First-principles data

| Formula | Case | Functional | Remark | Core-level Co 2p3/2 binding energy (from the Fermi level, calibrated to one measured line) [eV] |
|---|---|---|---|---|
| pristine Co(0001) | surface Co atom (bonded to H and 9 Co; level with the adsorbate-free surface's top heavy atom; one of 2 alike) beside reacted PhSH (split into C6H5S (on Co) and H (on Co)), coverage 1.19 × 10¹⁴ cm⁻² | RPBE ΔSCF on r2SCAN+rVV10 geometries | its lab check passed, but had no case like this; its calibration, in a metal, may not carry over; other products may be lower; about the mean of a spin-split line | 778.20 |